First-principles data

Compound & Space group & Case & Method & Result \\
\hline
intermetallic NiCuAl & Cmcm, #63 & ε$_{biax}$ = +2.4% in the (010) plane & PET-OMat-S (machine-learned potential) & energy relative to the unstrained cell 10.82 meV/atom; mean in-plane stress, positive in tension 5.765 GPa \\
Cs$_2$CaCl$_2$I$_2$ & I4/mmm, #139 & uniaxial strain ε = -1.5% along [100] & r²SCAN+D3(BJ)-ATM+SOC & energy relative to the unstrained cell 1.024 meV/atom; uniaxial stress, positive in tension -0.558 GPa \\
GeSb$_2$Te$_4$ & R3m, #160 & ε$_{biax}$ = +1% in the (0001) plane & rVV10 & energy relative to the unstrained cell 1.370 meV/atom; mean in-plane stress, positive in tension 0.654 GPa \\
copper aluminum tin selenide CuAlSnSe$_4$ & I$\bar{4}$, #82 & ε$_{biax}$ = +1% in the (001) plane & LDA & energy relative to the unstrained cell 0.797 meV/atom; mean in-plane stress, positive in tension 0.567 GPa \\